Computed values

Crystal & Space group & System & Functional & Phase-matched effective d at 1064 nm in the best direction [pm/V] & Phase-matched d²/n³ at 1064 nm [pm²/V²] & Powder's d at 1064 nm [pm/V] & Largest d for like polarisations at 1064 nm [pm/V] \\
\hline
Sr$_{2}$H$_{2}$(BH$_{4}$)Br & R3m, #160 & wavelength: 1064 & at 1064 nm, r2SCAN carried to HSE06's gap by Miller's rule & 1.17 & 0.273 & 1.08 & 1.72 \\
RbCaRhH6 & R3m & wavelength: 1064 & at 1064 nm, r2SCAN carried to HSE06's gap by Miller's rule & 3.31 & 2.01 & 2.58 & 3.80 \\
GaSbO$_{4}$ (gallium antimonate) & P2$_{1}$2$_{1}$2, #18 & wavelength: 1064 & at 1064 nm, r2SCAN carried to HSE06's gap by Miller's rule & 0.38 & 0.018 & 0.94 & 1.29 \\
Y3BiO4Cl4 & Pmm2 & wavelength: 1064 & at 1064 nm, r2SCAN carried to HSE06's gap by Miller's rule & 1.07 & 0.131 & 1.35 & 1.75 \\